First-principles data

At the r2SCAN+rVV10 level, the reaction P-O + HCl → P-Cl + H-O of one molecule with one P-O bond in B- and P-doped silica glass with B:P:Si = 3:2:14 (simulated as Si28B6P4O75) (at one 1.57 Å bond picked for a low transition state, with the attacked P bonded to 4 O, and the leaving O to 1 P and 1 Si at an angle of 151° to the bond, with the molecule beside it, before it reacts) (remark: the glass is a bond-switching model) shows an internuclear distance r between the attacked phosphorus and the leaving oxygen of 1.55 Å, a P–Cl distance (attacked atom to the molecule's Cl) of 3.61 Å, a r(Cl_mol···H_transferred) of 1.34 Å and a leaving O–transferred H separation of 3.86 Å.
According to r2SCAN, the Sc_{Ti}–Sc_{Ti} pair in antiferrodistortive strontium titanate (charge 0, atom: Sc with 6 O at 1.98 to 2.55 Å, part of the defect) has a Sc Bader charge q (ground state) of 2.02 e.
At the r2SCAN on r2SCAN+rVV10 geometries level, a C atom (bonded to 3 H and N; one of 8 alike) of intact adsorbed Sn(NMe2)4 on dehydrated a-SiO2 (strained, exposed Si sites, 1.4 free OH nm⁻²) (coverage 0.69 per nm²) (remark: one small patch, and a learned potential made the glass; the surface is metastable, as it has a lower form) shows a ground-state q_Bader(C) of 0.29 e, a Bader charge of C with the core hole (hole charge included) of -0.78 e, a gain in QTAIM electron population of the adsorbate due to the core hole (exaggerates the charge transfer) of 0.12 and a difference between the highest and lowest initial-state C 1s shifts of like atoms of 0.53 eV.
According to HSE06//r2SCAN+rVV10, the removal of one surface atom as H2O(g) on amorphous InGaZnO4 with 7.7 HCl nm⁻² adsorbed on the clean surface (1.16 nm² cell) (remark: not checked against measurements; a rebuilt layer, which a real surface needn't reach; an upper bound; one patch of a glass that a learned potential made) has an E_removal (easiest site found, any ligands from the surface) of 1.26 eV.